α-cristobalite SiO2(101) surface with a single-silanol density of 4.9 nm⁻², reaction O-GeH3* + O3 → O-GeH2(OOOH)* (oxidant's insertion; following O-H* + Ge2H6 → O-GeH3* + GeH4; the grafted Ge is bonded to one O of the surface; GeH3 = germyl), 1.63 nm² surface cell
functional: r2SCAN+rVV10
zero-point energy correction to the activation energy from the adsorbed state: -0.03 eV
ZPE contribution to the saddle-point energy relative to the separated reactants: 0.00 eV
ZPE contribution to the adsorption energy of the precursor state before reaction: 0.03 eV
zero-point energy correction to the reaction energy from the separated reactants to the product: 0.17 eV

elementary step Al(C2H5)2(CH3O)* → Al(C2H5)(CH3O)* + C2H5* on the Al-terminated D0₂₃-ZrAl3(110) slab
functional: harmonic transition-state theory on RPBE//rev-vdW-DF2
log10 of the forward rate constant in s⁻¹ at 200 °C: 11.0
log10 of the forward rate constant in s⁻¹ at 300 °C: 11.2
log10 of the forward rate constant in s⁻¹ at 400 °C: 11.4
log10 of the reverse rate coefficient in s⁻¹ per surface site at 300 °C, for unit coverages of the reacting species: 7.0
reactive sticking coefficient at 300 °C (log10): -0.8